r2SCAN meta-GGA run on MgO (space group Fm-3m), vacancy of O, in its lowest form at each charge (remark: the supercell may bias an open shell's anisotropy; not checked against measurements) finished: slope of the formation energy with tensile biaxial strain in the (001) plane (charge +1, Fermi level at the valence band top) = -39 meV/%, slope of the formation energy with tensile strain under uniaxial stress along [110] (charge +1, Fermi level at the valence band top) = -18 meV/%
r2SCAN meta-GGA run on hexagonal lanthanum oxide (space group P-3m1, no. 164), C substitutional on La (CLa), charge-state-specific ground-state geometry (remark: the same atoms are lower as another defect; the supercell may bias an open shell's anisotropy; not checked against measurements) finished: slope of the formation energy with tensile biaxial strain in the (001) plane (charge -3, Fermi level at the valence band top) = -265 meV/%, slope of the formation energy with tensile strain under uniaxial stress along [100] (charge -3, Fermi level at the valence band top, minimum over orientations) = -91 meV/%, slope of the formation energy with tensile strain under uniaxial stress along [100] (charge -3, Fermi level at the valence band top, maximum over orientations) = -18 meV/%
HSE06 hybrid DFT run on alpha-quartz silica, Ga substitutional on Si (GaSi), charge-state-specific ground-state geometry (remark: the supercell may bias an open shell's anisotropy; not checked against measurements) finished: slope of the formation energy with tensile biaxial strain in the (001) plane (charge 0) = -46 meV/%, slope of the formation energy with tensile strain under uniaxial stress along [100] (charge 0, minimum over orientations) = -31 meV/%, slope of the formation energy with tensile strain under uniaxial stress along [100] (charge 0, maximum over orientations) = -6 meV/%
HSE06 hybrid DFT run on ZrSiO4 (space group I41/amd), vacancy of O next to a vacancy of O, in its lowest form at each charge (remark: not checked against measurements) finished: slope of the formation energy with tensile biaxial strain in the (001) plane (charge +4, Fermi level at the valence band top) = -103 meV/%, slope of the formation energy with tensile strain under uniaxial stress along [100] (charge +4, Fermi level at the valence band top) = -49 meV/%